Formula	Method	E − E<sub>start</sub> [eV]
Si: silicon with 3 N and 1 Si added, in charge state +1, structure 004d60	PBEsol	-0.89
HfO<sub>2</sub> defect structure 020493 (monoclinic, atoms added: 2 Ti + 2 H, atoms removed: 2 Hf)	PBEsol	-0.56